We ran DFT-r2SCAN on interstitial Li at the 30° Shockley partial in C [Fd-3m] (Burgers vector 1/6⟨112⟩, line along ⟨110⟩, glide plane (111), core structure: glide set, with its core atoms paired along the line, one defect per 10.1 Å of line) and found that its distance from Li to its nearest atom (at the core, charge +1) is 1.77 Å, its Löwdin charge of Li (at the core, charge +1) is 0.83 e, its distance of its best site from the core's centre (charge +1) is 0.1 Å and its excess Voronoi volume of its best site in the clean core (charge +1) is 7.5 %.